At the PBEsol level, Mg2Zr3O8 in C2/m (remark: doubtful) shows a hole effective mass mh* harmonically averaged over directions of 1.813 m_e. According to MGGAC, orthorhombic ordered Cd₀.₅Mg₀.₅S₀.₂₅Te₀.₇₅ in Amm2 has a hole effective mass mh* harmonically averaged over directions of 0.448 m_e. According to PBEsol, rhombohedral Ba₃SiSe₄O in R3m (remark: doubtful: two programs disagree under PBEsol) has a hole effective mass mh* harmonically averaged over directions of 1.367 m_e. At the PBEsol level, monoclinic NaCd₂GaSeS₃ in Cm shows a hole effective mass mh* harmonically averaged over directions of 0.407 m_e, a Hill shear modulus of 14.41 GPa, a Hill-averaged Young's modulus of 39.26 GPa, a highest Gamma-point phonon wavenumber of the calculated cell of 342.7 cm-1, a formation energy referenced to the I4̄2m phases of NaCd₂GaS₄ and NaCd₂GaSe₄ of 1.819 meV atom⁻¹ and a polycrystalline Poisson's ratio ν (Hill average) of 0.362. According to LDA (VWN), monoclinic LaBiO₂Se in P2₁/m (remark: doubtful) has a hole effective mass mh* harmonically averaged over directions of 0.923 m_e. According to LDA, TiSi4C5 in Imm2 (remark: doubtful) has a hole effective mass mh* harmonically averaged over directions of 0.930 m_e. At the r²SCAN+rVV10 level, orthorhombic HfPb₂GeO₈ in Cmmm shows a hole effective mass mh* harmonically averaged over directions of 1.865 m_e. At the LDA level, Sr2BiI in R-3m shows a hole effective mass mh* harmonically averaged over directions of 0.314 m_e. At the r2SCAN level, monoclinic Cu₂HgSiSe₃S in Cm shows a hole effective mass mh* harmonically averaged over directions of 0.267 m_e, a highest Gamma-point phonon wavenumber of the calculated cell of 462.9 cm-1 and a formation energy referenced to the I4̄2m phases of Cu₂HgSiS₄ and Cu₂HgSiSe₄ of 2.892 meV atom⁻¹. At the r2SCAN level, CsNa2SbSe3S in Cm shows a hole effective mass mh* harmonically averaged over directions of 1.587 m_e, a highest Gamma-point phonon wavenumber of the calculated cell of 365.5 cm-1 and a formation energy referenced to the I4̄2m phases of CsNa₂SbSe₄ and CsNa₂SbS₄ of 0.989 meV atom⁻¹. At the AK13 level, tetragonal MgAg₂SiTe₄ in I4̄ shows a hole effective mass mh* harmonically averaged over directions of 0.632 m_e. At the PBEsol level, trigonal TlMgGaCl₆ in P312 shows a hole effective mass mh* harmonically averaged over directions of 0.693 m_e, a Hill shear modulus of 9.39 GPa, a Hill-averaged Young's modulus of 24.77 GPa, an elastic constant C11 of 46.05 GPa and an elastic constant C12 of 21.18 GPa. According to r2SCAN, tetragonal Li₂BaSbP in I4mm (remark: doubtful: the gap is so narrow that the bands may be inverted) has a hole effective mass mh* harmonically averaged over directions of 0.380 m_e. At the TASK level, rhombohedral YScAl₂O₆ in R3̄ shows a hole effective mass mh* harmonically averaged over directions of 1.495 m_e. At the TASK level, Ca3Mg2Cu2As4 in P-3m1 shows a hole effective mass mh* harmonically averaged over directions of 0.192 m_e. At the r2SCAN level, monoclinic Sc₂SeS₂ in Pm shows a hole effective mass mh* harmonically averaged over directions of 0.424 m_e, a highest Gamma-point phonon wavenumber of the calculated cell of 366.4 cm-1 and a formation energy referenced to the P21/m phases of Sc₂Se₃ and Sc₂S₃ of 4.232 meV atom⁻¹. According to SCAN, CsNaS in P-6m2 has a hole effective mass mh* harmonically averaged over directions of 0.881 m_e. According to r2SCAN, tetragonal CuAl₃As₂Se₂ in P4̄m2 has a hole effective mass mh* harmonically averaged over directions of 0.498 m_e, a Hill shear modulus of 37.53 GPa, a Hill-averaged Young's modulus of 96.39 GPa, an elastic constant C11 of 137.7 GPa and an elastic constant C12 of 31.02 GPa. According to HSE06+D3(BJ), monoclinic ordered CaI₀.₅Cl₁.₅ in Cm (remark: doubtful) has a hole effective mass mh* harmonically averaged over directions of 1.011 m_e. According to TM, SrMg2P2 in I4/mmm has a hole effective mass mh* harmonically averaged over directions of 0.486 m_e. At the r2SCAN level, LiMn2IO6 in R3 shows a hole effective mass mh* harmonically averaged over directions of 1.516 m_e and a largest atomic spin magnetic moment of 4.068 μ_B. According to r²SCAN+D3(BJ), orthorhombic ordered Cd₀.₂₅Zn₀.₇₅Te₀.₅S₀.₅ in Amm2 has a hole effective mass mh* harmonically averaged over directions of 0.326 m_e and a highest Gamma-point phonon wavenumber of the calculated cell of 284.3 cm-1. At the mTASK level, monoclinic ordered LiAlS₀.₅Se₁.₅ in C2 (remark: doubtful) shows a hole effective mass mh* harmonically averaged over directions of 0.820 m_e. According to MN15-L, monoclinic KLiSnS₂ in C2/m has a hole effective mass mh* harmonically averaged over directions of 1.817 m_e.